Boltzmann transport at a constant relaxation time (r2SCAN's bands fitted to HSE06's, with spin-orbit coupling) gives MgPb₄Se₅ in C2/m (temperature: 600, bands: hse06) an undoped Seebeck coefficient at 600 K of 51 uV/K.

Boltzmann transport at a constant relaxation time (r2SCAN's bands fitted to HSE06's, with spin-orbit coupling) predicts that HfTeS in C2/m (temperature: 600, bands: hse06) has an undoped Seebeck coefficient at 600 K of -13 uV/K.

Boltzmann transport at a constant relaxation time (r2SCAN's bands fitted to HSE06's, without spin-orbit coupling) predicts that RhBiTe in P2₁3 (temperature: 600, bands: hse06) has an undoped Seebeck coefficient at 600 K of 233 uV/K.

Boltzmann transport at a constant relaxation time (r2SCAN's bands fitted to HSE06's, with spin-orbit coupling) predicts that RuPo₂ in Pa3̄ (temperature: 600, bands: hse06) has an undoped Seebeck coefficient at 600 K of -127 uV/K.

Boltzmann transport at a constant relaxation time (r2SCAN's bands fitted to HSE06's, with spin-orbit coupling) gives Tl9BiTe6 in I4/m (temperature: 600, bands: hse06) an undoped Seebeck coefficient at 600 K of -70 uV/K.

Boltzmann transport at a constant relaxation time (r2SCAN's bands fitted to HSE06's, with spin-orbit coupling) predicts that HgPbS in P2₁/m (temperature: 600, bands: hse06) has an undoped Seebeck coefficient at 600 K of 92 uV/K.

Boltzmann transport at a constant relaxation time (r2SCAN's bands fitted to HSE06's, with spin-orbit coupling) predicts that BiSb₃Te₆ in R3̄m (temperature: 600, bands: hse06) has an undoped Seebeck coefficient at 600 K of 47 uV/K.

Boltzmann transport at a constant relaxation time (r2SCAN's bands fitted to HSE06's, with spin-orbit coupling) gives titanium disulfide (TiS₂) in Cmce (temperature: 600, bands: hse06) an undoped Seebeck coefficient at 600 K of 169 uV/K.

Boltzmann transport at a constant relaxation time (r2SCAN's bands fitted to HSE06's, with spin-orbit coupling) predicts that Sn₈Ni₆Co₃Ti₈Li₃ in R3m (temperature: 600, bands: hse06) has an undoped Seebeck coefficient at 600 K of -244 uV/K.

Boltzmann transport at a constant relaxation time (r2SCAN's bands fitted to HSE06's, with spin-orbit coupling) predicts that ScWB4 in Cmmm (temperature: 600, bands: hse06) has an undoped Seebeck coefficient at 600 K of -52 uV/K.

Boltzmann transport at a constant relaxation time (r2SCAN's bands fitted to HSE06's, with spin-orbit coupling) gives MgBa₃Te₂S₃ in P6₃/m (temperature: 600, bands: hse06) an undoped Seebeck coefficient at 600 K of -502 uV/K.

Boltzmann transport at a constant relaxation time (r2SCAN's bands fitted to HSE06's, with spin-orbit coupling) gives tetragonal tungsten disilicide in I4/mmm an undoped Seebeck coefficient at 600 K of 0.0 uV/K, an electron conductivity effective mass m*c (n = 10²⁰ cm⁻³, T = 600 K) of 0.34 mₑ, a thermopower at 600 K for electron doping of 10²⁰ cm⁻³ within the constant scattering time approximation of 0.0 uV/K, a conductivity effective mass at a hole concentration of 10²⁰ cm⁻³ and 600 K of 0.29 mₑ, a CRTA Seebeck coefficient α at a p-type carrier density of 10²⁰ cm⁻³ and 600 K of 0.0 uV/K and a complexity factor (n-type, 10²⁰ carriers/cm³, 600 K) of 1.0.